First-principles data

KFeF$_6$ (potassium iron fluoride) in #148
functional: DFT (r2SCAN)
remark: doubtful
mean electron effective mass: 6.32 electron masses

Mg3In2P4 in C2/c, at 6 GPa
functional: hybrid DFT (HSE06)
lattice constant a: 12.74 Å
lattice constant b: 8.325 Å
lattice constant c: 7.003 Å
density: 3.818 g/cm³
mean distance to the nearest neighbour: 2.474 Å
mean distance from the In site to its 4 nearest neighbours: 2.515 Å